{"compound": "barium strontium bismuth sulfide Ba2Sr2Bi2S", "space_group": "I4/mmm, #139", "method": "AM05", "hole effective mass (harmonic mean over directions) [m0]": 0.417, "frequency of the highest optical mode at Γ in the computed cell [1/cm]": 320.8}
{"compound": "Na2Li2TaNb3Te8", "space_group": "Cm", "method": "r2SCAN", "ΔH_f [eV atom⁻¹]": -0.74}
{"compound": "SnSi7C8", "space_group": "Fmm2, #42", "method": "PET-OMat-S (machine-learned potential)", "Hill shear modulus [GPa]": 163.1, "Young's modulus (Voigt–Reuss–Hill average) [GPa]": 381.3, "Poisson's ratio (Hill)": 0.169, "estimated Vickers hardness (empirical correlation) [GPa]": 24.62}
{"compound": "A15 SnNb3", "space_group": "Pm-3n, #223", "system": "Mg substituting for Nb (Mg(Nb)), site fraction 1/24", "method": "r2SCAN", "electronic DOS in a window of about ±0.4 eV centered on the Fermi energy [states/eV per atom]": 0.917}
{"compound": "Pd9CuSn2", "space_group": "P4/mmm", "system": "Ni substituting for Pd (site 1 of 4), 1 in 18", "method": "r2SCAN", "ΔE_sub [eV]": 0.18}
{"compound": "Y4GeBi2Te", "space_group": "P2/m, #10", "method": "r2SCAN", "lattice constant a [Å]": 7.575, "unit cell dimension b [Å]": 4.360, "lattice constant c [Å]": 7.580}
{"compound": "Hf4SSe6Te", "space_group": "P3m1", "system": "neutral Hf vacancy (site 2 of 4), 36-atom cell", "method": "HSE06+D3(BJ)", "electronic DOS in a window of about ±0.4 eV centered on the Fermi energy [states/eV per atom]": 0.171}
{"compound": "magnesium lead tin sulfide Mg2Pb2SnS5", "space_group": "R3m, #160", "system": "(11-20) facet, 5.9 Å thin film", "method": "HISS", "theoretical direct gap E_g,dir [eV]": 1.527}
{"compound": "palladium zirconium arsenide PdZrAs2", "space_group": "P4/nmm, #129", "method": "r²SCAN+SOC", "remark": "doubtful: it includes the strain energy of another functional's geometry", "ΔH_f [eV atom⁻¹]": -0.81}
{"compound": "EuI2", "space_group": "Pnma", "system": "(001) surface, 8.2 Å film", "method": "HSE06", "theoretical band gap [eV]": 2.54}
{"compound": "Y2O2BrI", "space_group": "P4mm, #99", "system": "Se substituting for Br (Se(Br)), site fraction 1/4", "method": "r²SCAN+D3(BJ)", "total magnetic moment per cell [Bohr magnetons]": 1}
{"compound": "tetragonal Pt2Si", "system": "Sb substituting for Pt (Sb(Pt)), site fraction 1/16", "method": "r²SCAN+SOC", "electronic DOS in a window of about ±0.4 eV centered on the Fermi energy [states/eV per atom]": 0.364}
{"compound": "intermetallic W3Mo5", "space_group": "P4mm, #99", "system": "Pb substituting for Mo (Pb(Mo)) (site 2 of 4), site fraction 1/20", "method": "PBEsol", "electronic DOS in a window of about ±0.4 eV centered on the Fermi energy [states/eV per atom]": 0.562}
{"compound": "Sr3Ir2Ga4", "space_group": "C2/m", "method": "r2SCAN", "K_0 [GPa]": 53}
{"compound": "intermetallic Sc4PtIn3(110) surface", "space_group": "P4/mmm, #123", "system": "6.8 Å thin film", "method": "BEEF-vdW", "electron work function [eV]": 3.99}
{"compound": "intermetallic TiAgIn(100) surface", "space_group": "C2/m, #12", "system": "14.3 Å thin film", "method": "HSE06", "magnetization M [μB per atom]": 0.51}
{"compound": "Sr4O2TeSe", "space_group": "Amm2, #38", "method": "r2SCAN", "remark": "doubtful: the cell and its end members may not have kept one structure", "Sr2OTe–Sr2OSe mixing energy (Cmcm endmembers as reference) [meV atom⁻¹]": 8.301}
{"compound": "intermetallic RhPt3Zn4", "space_group": "P4/mmm, #123", "method": "PBEsol", "K_0 [GPa]": 205}
{"compound": "intermetallic Au4Ag3In2(001) surface", "space_group": "C2/m, #12", "system": "8.4 Å thin film", "method": "PBEsol", "electronic DOS in a window of about ±0.2 eV centered on the Fermi energy [states/eV per atom]": 0.386}
{"compound": "intermetallic Sc4ZrAg5(110) surface", "space_group": "P4/mmm, #123", "system": "9.5 Å thin film", "method": "PBEsol", "electronic DOS in a window of about ±0.2 eV centered on the Fermi energy [states/eV per atom]": 1.052}
{"compound": "manganese mercury selenide MnHg3Se4", "space_group": "P-43m, #215", "system": "Au substituting for Mn (Au(Mn)), site fraction 1/4", "method": "LDA", "electronic DOS in a window of about ±0.4 eV centered on the Fermi energy [states/eV per atom]": 0.222, "spin polarization near E_F [%]": 55.25, "total magnetic moment per cell [Bohr magnetons]": 13.97, "highest spin moment of any atom [Bohr magnetons]": 4.259}
{"compound": "intermetallic BaAuAl6", "space_group": "P4/mmm, #123", "system": "Ga substituting for Al (Ga(Al)) (5-fold site), site fraction 1/24", "method": "MS1", "electronic DOS in a window of about ±0.4 eV centered on the Fermi energy [states/eV per atom]": 0.248}
{"compound": "MgInVCl6", "space_group": "P312", "system": "(11-20) surface, 12.6 Å film", "method": "r²SCAN+rVV10", "electron affinity (EA) [eV]": 5.89}
{"compound": "SnGe5Si2", "space_group": "I-4, #82", "system": "Al substituting for Sn (Al(Sn)), site fraction 1/5", "method": "PET-OMAD-S (machine-learned potential)", "ΔE_sub [eV]": -0.07}